PdAsTe4 [P2/m, No. 10] was studied in r2SCAN+rVV10, where its average Bader volume of Pd equals 17.7 Å^3, its average Bader volume of As equals 19.3 Å^3 and its average Bader volume of Te equals 31.1 Å^3.